formula; symmetry; method; remark; ΔE_f [eV/atom]; measured
SrCaCdAsP; Cmc2_1; PBEsol; -; -1.0; -
LiScIrAs; F-43m; RPA@r²SCAN; -; -0.8; -
KNaOsO4; I-4; optPBE-vdW; -; -1.5; -
Au2Ag2In3Sn5; Fmm2; r2SCAN; -; 0.0; -
Lu3InS; Pm-3m; optB86b-vdW; -; -0.8; -
CePdBi; P6_3/mmc; LDA; -; -0.7; -
SrMgZnGa2; I-4m2; WC; -; -0.3; -
Mo8Al3B; P422; r2SCAN; -; 0.0; -
Ti3InAl2; P4/mmm; PBEsol; -; -0.3; -
Zn2Hg2SSe3; P3m1; HSE06; -; -0.6; -
1T-SnSe2; P-3m1; SG4; doubtful: it includes the strain energy of another functional's geometry; -0.4; formation enthalpy = -124.7 kJ/mol, or -0.4308 eV/atom (298 K)
Pd2AuSn; Fm-3m; LDA; -; -0.4; -
Sr2AgZn; Amm2; r2SCAN; -; -0.2; -
YIrH6; R-3m; rVV10; -; -0.4; -
Sc6In3PN2; C2/m; HSE06; -; -1.2; -
ScAgGa; P-6m2; r2SCAN; -; -0.5; -
Ti4C2GeCd; P-6m2; HSE06; doubtful: it includes the strain energy of another functional's geometry; -0.8; -
PdSi2; I4/mcm; TM; -; -0.2; -
LuAuO2; P6_3/mmc; SevenNet-l3i5 (machine-learned potential); -; -2.3; -
TaW2VP4; P-6m2; PET-OMat-S (machine-learned potential); -; -0.6; -
Cu2InAlSe3S; P1; r2SCAN; -; -0.7; -
BaTl2Se4; Cccm; PBEsol; -; -0.7; -
CdZn3S3Se; R3m; PBEsol; -; -0.7; -
Sr3CaO4; Cmmm; r2SCAN; -; -3.0; -
Al2In3Ga3N8; P3m1; r2SCAN; -; -0.6; -
In6GaAlSb8; R3m; SG4; doubtful: it includes the strain energy of another functional's geometry; 0.0; -
Ni2Sn; Pmmn; PBEsol; -; -0.1; -
Ga5P2As3; R3m; r2SCAN; -; -0.5; -
Pb7SnS8; Fm-3m; LDA; doubtful: it includes the strain energy of another functional's geometry; -0.6; -
CdSiF6; Fm-3m; r2SCAN; -; -3.1; -
LaAg3Ga; I4mm; optB88-vdW; doubtful: it includes the strain energy of another functional's geometry; -0.3; -
AuPdCuSn; I-4m2; rev-vdW-DF2; doubtful: it relaxed to a cell whose proportions differ from the given one's by over 8%; -0.1; -